DFT results

According to transition-state theory on r²SCAN+rVV10, the etch step (*Ge)(*Si)(*SiCl)SiCl + HCl(g) → (*Ge)(*SiCl)SiCl2 + *SiH (HCl breaking the Si-Si back bond; Ge in place of one of the site's Si neighbours) on (2×1) Si(100) with one chlorine atom chemisorbed on each atom of the surface dimers (supercell cross-section 1.18 nm²) (remark: this method missed its lab check on barriers; a higher saddle may lie on the way) has a log10 of the rate of crossing the barrier in s⁻¹ (from the gas at 1 Torr, per free site, 25 °C) of -22.2, a log10 of the rate of crossing the barrier in s⁻¹ (from the gas at 1 Torr, per free site, 250 °C) of -11.5, a log10 of the rate of crossing the barrier in s⁻¹ (from the gas at 1 Torr, per free site, 600 °C) of -5.6, a log10 of the rate constant of crossing the barrier in s⁻¹ (from the adsorbed state, 25 °C) of -16.6 and a log10 of the rate constant of crossing the barrier in s⁻¹ (from the adsorbed state, 250 °C) of -5.0.
At the transition-state theory on HSE06-D3(BJ)//r²SCAN+rVV10 level, the etch step (*O)2GeF2 + HF(g) → (*O)GeF3 + *OH (HF breaking the Ge-O back bond; once the site has reacted with 1 HF; Ge in place of the reacting Si atom) on (101) surface of α-cristobalite SiO2 with a single-silanol density of 4.9 nm⁻² (supercell cross-section 1.63 nm²) (remark: r2SCAN+rVV10 missed its lab check on barriers) shows a log10 of the rate of crossing the barrier in s⁻¹ (from the gas at 1 Torr, per free site, 25 °C) of -3.7, a log10 of the rate of crossing the barrier in s⁻¹ (from the gas at 1 Torr, per free site, 250 °C) of -1.3, a log10 of the rate of crossing the barrier in s⁻¹ (from the gas at 1 Torr, per free site, 600 °C) of 0.1, a log10 of the rate constant of crossing the barrier in s⁻¹ (from the adsorbed state, 25 °C) of -2.8, a log10 of the rate constant of crossing the barrier in s⁻¹ (from the adsorbed state, 250 °C) of 3.6 and a log10 of the rate constant of crossing the barrier in s⁻¹ (from the adsorbed state, 600 °C) of 7.1.